{"formula": "3R-CuScO2", "case": "cobalt-on-scandium substitution", "xc": "r²SCAN with HSE06 band edges", "transition level above valence band (0/-1) [eV]": 1.19, "transition level below conduction band (0/-1) [eV]": 2.41, "transition level above valence band (-1/-2) [eV]": 3.28, "transition level below conduction band (-1/-2) [eV]": 0.32}